Computed values

LaGa₀.₈₇₅Ti₀.₁₂₅O₃ [No. 62], random mixed crystal by r2SCAN+U => net magnetic spin moment μ_spin 0.00 μB per atom
Cd0.75Fe0.25Se [P63mc], random alloy by r2SCAN+rVV10 => net magnetic spin moment μ_spin 0.00 μB per atom, volume expansion relative to Vegard's rule 0.3 %
LaSc₀.₈₇₅Ti₀.₁₂₅O₃ [No. 62], random mixed crystal by r2SCAN+U => net magnetic spin moment μ_spin 0.00 μB per atom
Mn₀.₅Ni₀.₅O [No. 225], random mixed crystal by r2SCAN+U => net magnetic spin moment μ_spin 0.00 μB per atom, volume expansion relative to Vegard's rule -0.1 %
CaAl₁.₅Cr₀.₅O₄ [No. 62], random mixed crystal by r2SCAN+U => net magnetic spin moment μ_spin 0.00 μB per atom
Ta1.25Ru0.75O5 [C2/c], random alloy by r2SCAN => net magnetic spin moment μ_spin 0.00 μB per atom
Gd0.333Y2.667GaO6 [Cmc21], random alloy by r2SCAN => net magnetic spin moment μ_spin 0.00 μB per atom
Cu₀.₂₅Mg₀.₇₅O [No. 225], random mixed crystal by r2SCAN => net magnetic spin moment μ_spin 0.00 μB per atom, volume expansion relative to Vegard's rule 1.0 %
Mn₀.₁₂₅Mg₀.₈₇₅Te [No. 186], random mixed crystal by r2SCAN+rVV10 => net magnetic spin moment μ_spin 0.00 μB per atom
Sc₀.₃₇₅Gd₀.₆₂₅AlO₃ [No. 62], random mixed crystal by r2SCAN => net magnetic spin moment μ_spin 0.00 μB per atom
Ti₀.₅Fe₁.₅O₃ [No. 167], random mixed crystal by r2SCAN+U => net magnetic spin moment μ_spin 0.00 μB per atom
SrRuAsO₆ [No. 162], random mixed crystal by r2SCAN => net magnetic spin moment μ_spin 0.00 μB per atom